| Formula | Space group | System | Theory | Remark | Result | expt. |
|---|---|---|---|---|---|---|
| tetragonal WO3 | P4/ncc | Pd substituting for W, 1 in 8 | vdW-DF-C09 | - | total spin moment per cell 2 μB; maximum atom-resolved spin moment 0.875 μB | - |
| Ba2AgSbO6 | No. 87 | - | HSE03 | - | calculated band gap 1.88 eV | - |
| In2MnZnF6 | No. 225 | Sb dopant on a Mn site, 1 in 4 | LDA+U | doubtful: the moment doesn't fit the electron count, so bands are partly filled on this k-mesh | total spin moment per cell 14.59 μB; maximum atom-resolved spin moment 4.670 μB | - |
| TlFeBr3 | No. 62 | (010) facet, 7.6 Å film | TM | - | net spin moment 0.80 Bohr magnetons per atom | - |
| Ta3Nb5 | P4/mmm | (110) surface, 11.6 Å film | v2-sregTM | - | electron work function 4.71 eV | - |
| YRu2GeC | No. 63 | - | SOGGA | - | formation energy from the elements -0.50 eV atom⁻¹ | - |
| hexagonal PdTe | - | (11-20) facet, 6.2 Å film | hybrid DFT (HSE06) | doubtful | electronic density of states near the Fermi level (within about 0.2 eV) 0.315 states/eV per atom | - |
| corundum-type In2O3 | No. 167 | - | r²SCAN+SOC | - | calculated largest spacing between adjacent energy levels near the Fermi level 1.855 eV; calculated gap between the highest occupied and lowest unoccupied levels 1.855 eV | optical gap 3.7 eV (corundum (α)) |